{"compound": "tetragonal NaOs2F11", "space_group": "I4/mcm", "method": "r2SCAN meta-GGA", "avg. Bader charge (Na) [e]": 0.94, "avg. Bader charge (Os) [e]": 2.76, "avg. Bader charge (F) [e]": -0.59}
{"compound": "triclinic AgCuNp2O8", "space_group": "P-1", "method": "r2SCAN meta-GGA", "effective hole mass at 22 degrees from the direction perpendicular to the a–c plane [mₑ]": 4.2, "mh* (22° from a) [mₑ]": 17}
{"compound": "rhombohedral Ag6ZrF12", "space_group": "R-3", "method": "r2SCAN meta-GGA", "d ln μ/d ln V of the magnetic moment μ": 0.03, "K [GPa]": 59.9}
{"compound": "tetragonal ordered Zr0.25Ti0.75Au", "space_group": "P4mm", "method": "r2SCAN meta-GGA", "avg. Bader charge (Zr) [e]": 1.06, "avg. Bader charge (Ti) [e]": 1.02, "avg. Bader charge (Au) [e]": -1.03}